A Mn-on-Al substitution (MnAl) in alpha-Al2O3 (charge state +1, 3 unpaired electrons) was studied in PBEsol, where its Mn–O interatomic distance (3 closest O neighbours) equals 1.87 angstrom, its harmonic manganese–oxygen stretch constant for the 3 closest oxygen atoms equals 8.9 eV/Å², its Mn–O distance (4th to 6th nearest O atoms) equals 1.93 angstrom and its Mn–O stretching force constant for the 4th to 6th nearest O atoms equals 5.7 eV/Å².